Simulation summary

Within r2SCAN meta-GGA, the lanthanum nickel iodide La2Ni2I (space group Ama2) is found to have a volume per atom of 26.4 Å^3/atom.

Within r2SCAN+rVV10, the calcium mercury arsenide Ca2HgAs2 (space group Cmc21) is found to have a volume per atom of 24.9 Å^3/atom.